Computed values

BaHBrCl (Pm) (-0.5% biaxial strain in the (001) plane) was studied in r²SCAN, where its static permittivity equals 8.1.

ordered Hf0.25Zr0.5Ti0.25O2 (Pm) ((001)-plane biaxial strain: +3%, cell clamped out of plane) was studied in r²SCAN, where its energy relative to the unstrained cell equals 28.77 meV/atom and its mean in-plane stress, positive in tension equals 7.214 GPa.